First-principles data

Compound  Space group  System  Functional  Remark  Conductivity normalised by its bulk value at the same constant τ
NbSi2  P6222, #180  free-standing (0001) slab, 0.44 nm thick,, 2 atomic layers thick, [10-10] transport direction, T = 300 K  PBEsol + non-self-consistent spin-orbit coupling on rescaled r²SCAN geometries  not checked against measurements  2.56
RhAl  Pm-3m, #221  suspended 1.83 nm diameter [110]-oriented nanowire, 84-atom Al42Rh42 repeat unit, axial transport at 300 K  DFT (r2SCAN)  not checked against measurements  0.441
Rh  Fm-3m  free-standing 0.4 nm thick (110) film, 3 atomic layers, 300 K, current along [001]  PBEsol + non-self-consistent spin-orbit coupling on rescaled r²SCAN geometries  not checked against measurements; functionals differ widely on its moments; run without spin, though it may be magnetic  0.225